| crystal | symmetry | system | method | remark | result | observed |
|---|---|---|---|---|---|---|
| GeSnSTe | No. 123 | at p = 2 GPa | r2SCAN meta-GGA | - | calculated E_gap 0.00 eV | - |
| ordered InTe0.5Se0.5 | No. 160 | - | CHGNet 0.3.0+D3(BJ) (machine-learned potential) | doubtful: it relaxed to a cell whose proportions differ from the given one's by over 8%; without LO-TO splitting | highest phonon wavenumber at q = 0 (without LO–TO splitting) 169 cm-1 | - |
| Sn3Sb2 | No. 224 | - | PET-OMat-S (machine-learned potential) | - | average volume per atom 36.3 Å³/atom | - |
| As8Se9 | No. 166 | lattice parameters set to As8Te9 values | LAK | doubtful | near-Fermi-level density of states (DOS, window half-width ≈ 0.4 eV) 0.097 states/eV per atom | - |
| TaO2H | No. 123 | - | r2SCAN meta-GGA | - | crystallographic density Dx 6.317 g/cm^3; avg. NN distance rNN 1.909 angstrom; a-axis length 3.860 angstrom; unit-cell edge length c 3.775 angstrom; avg. NN distance at the H site (2 neighbors) 1.888 angstrom | - |
| InGa3As2Sb2 | No. 38 | - | PET-OMat-S (machine-learned potential) | without LO-TO splitting | highest phonon wavenumber at q = 0 (without LO–TO splitting) 219 cm-1 | - |
| SbB2As3 | No. 187 | under biaxial strain of -1% in the (0001) plane | PBE+D3(BJ) | - | average volume per atom 20.3 Å³/atom | - |
| ordered NiGe0.5Si0.5 | No. 26 | - | DFT-LDA | - | average volume per atom 12.2 Å³/atom | - |
| ordered Na0.8Li0.2F | No. 166 | uniaxial ε_[0001] = +1%, ε⊥ = 0 | GGA-PBEsol | - | strain energy 0.310 meV atom⁻¹; applied uniaxial stress (σ > 0 for tension) 0.957 GPa | - |
| In2As4N3Sb3 | No. 156 | - | rVV10 | - | near-Fermi-level density of states (DOS, window half-width ≈ 0.4 eV) 0.445 states/eV per atom | - |
| Pb2BiNbO6 | Amm2 | -1% biaxial strain in the (010) plane | r2SCAN meta-GGA | - | average volume per atom 16.8 Å³/atom | - |
| B2 potassium iodide | - | +2.4% (110) biaxial strain, out-of-plane dimension fixed | GGA-PBEsol | - | CBM effective mass 0.28 m_0 | unstrained KI (phase not stated): electron mass = 0.536 m_e (polaron mass, at 5 K or lower, cyclotron resonance) |